Computed values

formula & system & method & remark & activation barrier from the separately adsorbed reactants [eV] \\
\hline
*CH$_{2}$C(O)CC(C)O + *O → *CHC(O)CC(C)O + *OH on Mo(321) & - & r²SCAN+rVV10//rev-vdW-DF2 & the same calculation in rev-vdW-DF2 missed its lab check & 1.22 \\
the reaction WOF4* + SiH3* → WOF3* + SiH3F* on W(110) & - & optB88-vdW//rev-vdW-DF2 & the same calculation in rev-vdW-DF2 missed its lab check & 0.56 \\
the reaction Ru(Me-amd)2(CO)2* + O* → Ru(Me-amd)2(CO)* + CO2* on Ru(10-11) & Me-amd: N,N'-dimethylacetamidinate & optB88-vdW//rev-vdW-DF2 & the same calculation in rev-vdW-DF2 missed its lab check; only an estimate, as no saddle converged & 1.61 \\
reaction Ni(tmeda)Cl* + Al(CH3)3Cl* → Ni(tmeda)(CH3)Cl* + Al(CH3)2Cl* on Al/Ni-terminated NiAl(110) & tmeda: tetramethylethylenediamine & RPBE//rev-vdW-DF2 & the barrier may be far too high, as the path may not begin at the reactant's lowest pose; only an estimate, as no saddle converged; further bonds break past the saddle & 2.78 \\
the reaction Al(CH3CH(CH2)CH3)2* + TiCpCl3* → Al(CH3CH(CH2)CH3)2Cl* + TiCpCl2* on Al-terminated γ-TiAl(110) & - & RPBE//rev-vdW-DF2 & may include the slab's own magnetism; only an estimate, as no saddle converged & 0.92 \\
*CH$_{2}$CCCHCHC + *O → *CHCCCHCHC + *OH on Rh(211) & - & optB88-vdW//rev-vdW-DF2 & the same calculation in rev-vdW-DF2 missed its lab check & 1.25 \\
reaction of adsorbed TiCl with adsorbed H to give adsorbed Ti and adsorbed HCl on the Al-terminated (110) surface of Al$_{3}$Ti & - & r²SCAN+rVV10//rev-vdW-DF2 & the same calculation in rev-vdW-DF2 missed its lab check; a lower minimum lies just before the saddle & 2.44 \\
TiF$_{2}$* + H* → TiF* + HF* on the Si-terminated C49-TiSi$_{2}$(021) surface (lattice parameters a < c < b) & - & RPBE//rev-vdW-DF2 & the surface itself rearranges; the saddle is only one stage's, and another may be higher; DFT didn't follow the whole path & 1.61 \\
reaction Co(acac)3* + H* → Co(acac)2* + Hacac* on Co/Si-terminated CoSi(100) & Hacac: acetylacetone (enol), acac: acetylacetonate & r²SCAN+rVV10//rev-vdW-DF2 & the same calculation in rev-vdW-DF2 missed its lab check; the energy of spin polarization is rev-vdW-DF2's; the saddle is only one stage's, and another may be higher; DFT didn't follow the whole path; the slab's lower magnetic state isn't used & 1.09 \\
Cu(111) surface reaction iPr-MeAMD(ad) + NH$_{3}$(ad) → H(iPr-MeAMD)(ad) + NH$_{2}$(ad) & HiPr-amd: N,N'-diisopropylacetamidine, iPr-amd: N,N'-diisopropylacetamidinate & optB88-vdW//rev-vdW-DF2 & the same calculation in rev-vdW-DF2 missed its lab check & 0.79 \\
step Al(CH$_{3}$)(ad) + H(ad) → Al(ad) + CH$_{4}$(ad) on the Al termination of Al$_{3}$Ta(110) & - & rev-vdW-DF2 & this method missed its lab check; a lower minimum lies just before the saddle & 1.37 \\
the reaction cyclo[CH(O)CHCHCHCHCH]* + O* → cyclo[CCHCH(O)CHCHCH]* + OH* on Ir(111) & - & RPBE//rev-vdW-DF2 & - & 1.79 \\
reaction H2* + Cl* → HCl* + H* on Si-terminated hexagonal MoSi2(10-11) & - & RPBE//rev-vdW-DF2 & the surface itself rearranges & 1.31 \\
the reaction NbBr5* + Si* → NbBr4* + SiBr* on Si-terminated NbSi2(10-12) & - & rev-vdW-DF2 & this method missed its lab check; further bonds break past the saddle & 0.44 \\
reaction Ni(tmeda)Cl2* + SiI3* → Ni(tmeda)Cl* + SiClI3* on Ni-terminated δ-Ni2Si(100) (axes b < a < c) & tmeda: tetramethylethylenediamine & rev-vdW-DF2 & this method missed its lab check; close to its periodic image, so may depend on the cell's size; only an estimate, as no saddle converged; further bonds break past the saddle & 0.90 \\
adsorbed NH$_{3}$ + adsorbed O → adsorbed NH$_{2}$ + adsorbed OH on Si-terminated CoSi$_{2}$(111) & - & RPBE//rev-vdW-DF2 & a lower minimum lies just before the saddle; the top lies below the separated reactants or products & -0.22 \\
Ru(CH3)Cl3* + H* → RuCl3* + CH4* on Al-terminated RuAl(100) & - & RPBE//rev-vdW-DF2 & - & 0.69 \\
the reaction CH3CN* + O* → CH2CN* + OH* on Ni(111) & - & r²SCAN+rVV10//rev-vdW-DF2 & the same calculation in rev-vdW-DF2 missed its lab check & 1.21 \\
surface reaction Al(N(CH3)2)3(ads) + RhCl(PF3)2(ads) → Al(N(CH3)2)3Cl(ads) + Rh(PF3)2(ads) on Al/Rh-terminated RhAl(110) & - & rev-vdW-DF2 & this method missed its lab check; the saddle is only one stage's, and another may be higher; a much lower path may exist; DFT didn't follow the whole path & 2.20 \\
the reaction Si2H6* + F* → SiH3SiH2* + HF* on Si-terminated Mo3Si(110) & - & RPBE//rev-vdW-DF2 & an adsorbate has partly split & 1.37 \\